Simulation summary

β-gallium(III) oxide, point defect H_i, charge +1
functional: HSE06 (partly with r2SCAN force constants) + T-matrix
remark: not checked against measurements; the defect's scattering is probably a little low; a charged defect's resonance can depend on the cell's size
lowest resonant phonon-scattering frequency, sharp or broad, from the scattering phase shifts: 5.2 THz

B1 magnesium oxide, point defect In_Mg, charge +1
functional: PBEsol (partly with r2SCAN force constants) + T-matrix
remark: not checked against measurements; the defect's scattering is probably a little low; a charged defect's resonance can depend on the cell's size
lowest resonant phonon-scattering frequency, sharp or broad, from the scattering phase shifts: 4.9 THz